| Formula | Theory | Remark | Result |
|---|---|---|---|
| Si3Ge (112) [diamond structure (110)]/Mg2Si (110) interface | r²SCAN+rVV10 with HSE06 band edges | - | hole barrier from the film into the substrate 0.05 eV; electron barrier from the substrate into the film 0.34 eV |
| MoC (10-10) deposited on CaCN2 (01-12) | r²SCAN+rVV10 with HSE06 band edges | this method failed a lab check: a barrier's change between two metals on one substrate | Ec − EF at the interface 2.59 eV; EF − Ev at the interface 2.27 eV |
| Hg0.25Zn0.75S0.6875Se0.1875Te0.125/Ge on a (110) Ge substrate | HSE06 with spin–orbit coupling | this method failed a lab check: barrier for electrons | electron barrier from the first layer into the second layer 0.240 eV |
| Hf5Si3 on a Si (110) substrate, with Ba segregation | r²SCAN with HSE06 band edges | this method failed its lab check | Ec − EF at the interface 0.35 eV; EF − Ev at the interface 0.77 eV |
| film of Gd2BiO2 (103) on BaGeO3 (001) | r²SCAN+rVV10 | - | shortest interatomic distance across the interface 2.35 Å; interface dipole 2.68 eV |
| Nb3Pt (110) deposited on CuAlS2 (110) | r²SCAN+rVV10 with HSE06 band edges | this method failed a lab check: a barrier's change between two metals on one substrate | Ec − EF at the interface 1.56 eV; EF − Ev at the interface 1.57 eV |
| TiNi on a ZnTe (110) substrate | r²SCAN with HSE06 band edges | this method failed its lab check | Ec − EF at the interface 0.77 eV; EF − Ev at the interface 1.19 eV |
| I4/mcm CoSn2(110) on Pnma BaSi2O5(100) | r²SCAN+rVV10 | - | shortest interatomic distance across the interface 2.34 Å; interface dipole 2.60 eV |